formula & space group & case & theory & result \\
\hline
KBa$_{2}$Bi$_{3}$O$_{9}$ & P$\bar{3}$m1, trigonal & - & GGA-PBEsol & volume 15.9 Å³ per atom \\
half-Heusler LiMgAs & - & +1.5% strain along the [001] axis, no transverse cell relaxation & HSE06@PBE & computed band gap 1.98 eV \\
ordered In$_{0.5}$Al$_{0.5}$N & P3m1, trigonal & - & PET-OMat-S (machine-learned potential) & volume 13.2 Å³ per atom \\
FeNiGe$_{2}$O$_{6}$ & C2/c, monoclinic & - & PBE+U & volume 11.5 Å³ per atom \\